{"compound": "diamond cubic silicon", "space_group": "Fd-3m, cubic", "system": "Au–Sn complex (Au(Si)–Sn(Si)), M_tot = 2 μ_B at q = +1, M_tot = 1 μ_B at q = 0", "method": "r2SCAN + one-dimensional multiphonon theory with HSE06 coupling", "remark": "the spin is unsure; a lower electronic state was found; from an extrapolated curve; such values missed their lab check badly, and real capture can be far faster", "σ_p(T = 300 K) for direct multiphonon capture of a hole at a defect of charge 0 [cm²]": 2.4e-14}
{"compound": "solid Cr(C4H7)(C5H5)(CO)2 (C4H7 has SMILES C=C([CH2-])C)", "system": "molecular crystal, space group P21/c, 4 formula units per primitive cell", "method": "rev-vdW-DF2", "mass density [g/cc]": 1.536, "length of the crystallographic unique axis [Å]": 9.047, "lowest optical phonon frequency at Γ [1/cm]": 40}
{"compound": "RhAl film grown by thermal ALD from successive RhF6, Al(CH3)3 and H2 exposures, in that order, on Al/Rh-terminated RhAl(110)", "system": "doses: 10 Pa for 2 s then 100 Pa for 10 s then 100 Pa for 10 s, with 5 s purges", "method": "a mean-field microkinetic model on r2SCAN+rVV10//rev-vdW-DF2 (worse than guessing on published processes)", "remark": "this model missed its lab check; saturation is unsure, as dense layers rebuild the surface; self-limited growth, off the film's composition, with solid AlF3 favoured; the amount may depend on the film's assumed reach; the cycles swing, perhaps falsely, and their mean is taken", "net growth per cycle (GPC) of Al at 300 °C [atoms/nm²]": 0.53}
{"compound": "gas-phase protolysis Rh(EtCp)(cod) + N2H4 → Rh(NH2NH)(cod) + EtCpH", "system": "EtCpH: 1-ethylcyclopentadiene, cod: 1,5-cyclooctadiene", "method": "ωB97X-D3(BJ)", "change in entropy from reactants to products at 298 K and 1 bar [J/(mol K)]": 28.1, "change in zero-point energy on reaction [kJ/mol]": -4.1}
{"compound": "Cl_i in amorphous Ga2O3", "method": "HSE06", "remark": "a learned potential made the glass; not checked against measurements; a lower hop is often missed; one hop doesn't show how mobile it is", "std. dev. over sites of the minimum single-hop Cl migration energy, charge state -1 [eV]": 0.60}
{"compound": "the gas-phase protolysis GaH(C2H5)2 + H2 → GaH2(C2H5) + C2H6", "method": "transition-state theory with Eckart tunneling on ωB97M-V//ωB97X-D3(BJ)", "remark": "this method missed its lab check on rates", "log10 of the ratio of reaction rate to collision rate at 100 °C in the high-pressure limit": -21.0, "log10 of the ratio of reaction rate to collision rate at 200 °C in the high-pressure limit": -17.5, "log10 of the ratio of reaction rate to collision rate at 300 °C in the high-pressure limit": -15.1, "log10 of the ratio of reaction rate to collision rate at 400 °C in the high-pressure limit": -13.5}
{"compound": "MoI4 on the (110) surface of molybdenum precovered with 10.7 silicon atoms per nm²", "system": "A = 1.12 nm²", "method": "rev-vdW-DF2", "remark": "an adsorbed state may be short-lived", "d(Mo_ads–Si_surf), shortest [Å]": 2.49, "nearest-neighbour distance from adsorbate Mo to surface Mo [Å]": 3.44, "d(I_ads–Si_surf), shortest [Å]": 2.57, "d_max(Mo-I) within the adsorbate [Å]": 2.96}
{"compound": "Ga-Zn-O in the amorphous phase (Ga:Zn at. ratio 1:5)", "system": "Zn atom (bonded to 4 O; 2.97 Å from the defect) at interstitial H (charge -1; as a hydroxyl; nearest metals Zn at 2.3 Å, Zn at 2.3 Å, Ga at 2.4 Å, Zn at 2.4 Å and Zn at 2.6 Å)", "method": "HSE06 on r2SCAN geometries", "remark": "such values missed their lab check; a learned potential made the glass; it may ionize in a larger cell; metals trap two of the electrons, and in HSE06 such forms are almost never as stable as charge +1", "⁶⁷Zn quadrupole coupling C_Q (eQV_zz/h) [MHz]": -18.7}
{"compound": "a Si vacancy near the interface of HfSiO4 on Si(001)", "system": "8.6 Å into the Si from interface 1, the upper (001) face of Si against HfSiO4, at a site bonded to 4 Si", "method": "HISS", "remark": "one site in one model; a nearby site is lower; a lower state of another sort isn't counted; the same calculation in HSE06 missed its lab check", "effective electron correlation energy, U_eff, of the defect in charge state +1 [eV]": 0.61}
{"compound": "amorphous In-Ga-Zn-O (In:Ga:Zn = 5:1:3)", "system": "O atom (bonded to 2 In and 2 Zn at 1.97 to 2.16 Å), quenched sample no. 5, free of defects", "method": "HSE06 on r2SCAN geometries", "remark": "such values missed their lab check; a learned potential made the glass", "C_Q(¹⁷O) [MHz]": -1.78}
{"compound": "a single Pd adatom at a close-packed step of Ag(100)", "method": "r2SCAN+rVV10", "ΔE(terrace → step foot) [eV]": -0.409}
{"compound": "barium-doped Hf0.25Zr0.75O2, monoclinic P21/c polymorph, 3.12% cation-site substitution, 1.56% of O sites vacant as compensation", "system": "σ = 0, single SQS configuration, Zr24Hf7BaO63", "method": "PBEsol", "remark": "not checked against measurements", "energy referenced to the polar Pca21 structure [meV per formula unit]": -38.2}
{"compound": "monoclinic zirconia", "space_group": "P2_1/c, monoclinic", "system": "Cr-for-Zr substitution, charge 0, spin 1, about C1 symmetry, nucleus: O with 1 Cr at 1.79 Å and 2 Zr at 2.25 to 2.27 Å, 1.79 Å from the atom with the most spin", "method": "HSE06", "¹⁷O HFC principal value A_ii (lowest in magnitude) [MHz]": -8.24, "¹⁷O principal hyperfine coupling constant (middle by magnitude) [MHz]": 8.94, "largest-magnitude principal value of the ¹⁷O hyperfine tensor [MHz]": 19.0, "core contribution to the ¹⁷O Fermi contact term [MHz]": -5.15}
{"compound": "the reaction RhF6* → RhF5* + F* on Rh(111) precovered with 11.9 Al per nm²", "system": "1.01 nm² cell", "method": "harmonic transition-state theory on RPBE//rev-vdW-DF2", "remark": "the search may have missed a lower arrangement of the layer; may be too fast, as any rise to the separated fragments isn't counted; further bonds break past the saddle", "log10 of the reactive uptake coefficient per gas-surface collision at T = 300 °C": 0.0}
{"compound": "inward diffusion of Cl at the Co/Si-terminated CoSi2(110) surface", "system": "1.2 Cl atoms/nm², from its most stable site on the surface to that up to 2.15 Å deep", "method": "BEEF-vdW + harmonic transition-state theory on rescaled rev-vdW-DF2 geometries and vibrations", "remark": "not checked against measurements; a lower route may have been missed; the saddle leads to a state with a displaced host atom", "log₁₀(k/s⁻¹) at 200 °C": -56.9, "log₁₀(k/s⁻¹) at 300 °C": -44.8, "log₁₀(k/s⁻¹) at 400 °C": -36.2}
{"compound": "(100) surface of LiF", "system": "ligand transfer F* + SiCl3(CH3) → Cl* + SiFCl2(CH3), which hands Cl to a top Li atom (originally bonded to 5 F), cell area 1.18 nm²", "method": "r2SCAN+rVV10", "remark": "this method missed its lab check on barriers; a lower path may exist; the product has a lower form", "overall barrier height with desorption, max(E_j − E_i) for state j after state i [eV]": 1.87}
{"compound": "zincblende SiGe", "system": "B–vacancy complex (B(Si)–V(Si)), an ordered alloy, charge 0, Cs symmetry, atom: the defect's B, with 4 Ge as neighbours", "method": "r2SCAN", "remark": "the cell may be too small; may depend on the cell's size and k-points", "highest local vibrational mode (LVM) frequency with only this atom allowed to move [1/cm]": 549, "Einstein wavenumber along the intermediate principal axis (all other atoms fixed) [1/cm]": 536, "ν̃_E (softest axis, all other atoms fixed) [1/cm]": 468}
{"compound": "Ir(acac)3 adsorbed on Ir(211) precovered with 5.5 H per nm²", "system": "1.82 nm² cell, acac: acetylacetonate", "method": "rev-vdW-DF2", "d(C_ads–Ir_surf), shortest [Å]": 2.15, "d(O_ads–Ir_surf), shortest [Å]": 2.08, "maximum C–C bond distance in the adsorbate [Å]": 1.50, "d_max(Ir-O) within the adsorbate [Å]": 2.04, "d_max(C-O) within the adsorbate [Å]": 1.41}
{"compound": "amorphous In-Ga-Zn oxide (In:Ga:Zn = 2:1:2)", "system": "O atom (bonded to 1 In, 1 Ga and 1 Zn; to 2 In, 1 Ga and 1 Zn without the defect; 3.20 Å from the defect) at an O vacancy holding one H (charge -1; as H on metal; the missing O was bonded to 1 In, 1 Ga and 1 Zn; nearest metals Ga at 1.5 Å, Zn at 1.9 Å, In at 2.0 Å, Zn at 3.4 Å and Zn at 3.7 Å)", "method": "LAK on r2SCAN geometries", "remark": "such values missed their lab check; a learned potential made the glass; it may ionize in a larger cell; metals trap two of the electrons, and in HSE06 such forms are almost never as stable as charge +1", "C_Q(¹⁷O) [MHz]": 2.63}
{"compound": "SiH2F(ads) → SiH2(ads) + F(ads) on NiSi(010) (Ni/Si termination, b < a < c)", "method": "harmonic transition-state theory on RPBE//rev-vdW-DF2", "remark": "a bond is so stretched that an adsorbate may be little more than its pieces", "base-10 logarithm of the forward reaction rate constant in s⁻¹ at 200 °C": 8.4, "base-10 logarithm of the forward reaction rate constant in s⁻¹ at 300 °C": 9.1, "base-10 logarithm of the forward reaction rate constant in s⁻¹ at 400 °C": 9.7}
{"compound": "hydroxylated α-Al2O3(0001) surface with 15.3 bridging OH groups per nm²", "system": "C atom (bonded to O and 2 C; one of 6 alike) of intact adsorbed In(acac)3, adsorbed at a surface density of 0.73 × 10¹⁴ per cm²", "method": "r2SCAN ΔSCF on r2SCAN+rVV10 geometries", "remark": "its lab check passed, but had no case like this; less sure, as electrons probably drifted into a level that the hole pulls down", "C 1s BE (vs. E_vac of the adsorbate-free surface, one-point calibration to experiment) [eV]": 291.36}
{"compound": "SiH3Br* scission to SiH3* + Br* on Si-terminated ZrSi2 (021) (axis convention c < a < b)", "method": "optB88-vdW//rev-vdW-DF2", "remark": "not checked against measurements", "energy of reaction with all species adsorbed separately [eV]": -1.60}
{"compound": "CpNi(allyl)/N2O thermal ALD process for Ni on a Ni(111) surface", "system": "doses: 10 Pa for 2 s then 100 Pa for 10 s, with 5 s purges", "method": "a mean-field microkinetic model on r2SCAN+rVV10//rev-vdW-DF2 (worse than guessing on published processes)", "remark": "this model missed its lab check; the model has no sink for the precursor's carbon, so any that stays limits growth", "lowest deposition temperature within the ALD window, scanned from 50 to 400 °C [°C]": 275}
{"compound": "outward oxygen transport at the (111)-oriented palladium surface", "system": "O overlayer of areal density 5.0 nm⁻² (3 atoms per cell), most weakly held atom rising from its optimal site 2.15 to 4.3 Å beneath the surface to its optimal site no more than 2.15 Å beneath it, remainder left adsorbed", "method": "RPBE + harmonic transition-state theory on rescaled rev-vdW-DF2 geometries and vibrations", "remark": "not checked against measurements", "log₁₀(k/s⁻¹) at 200 °C": 3.9, "log₁₀(k/s⁻¹) at 300 °C": 5.5, "log₁₀(k/s⁻¹) at 400 °C": 6.6}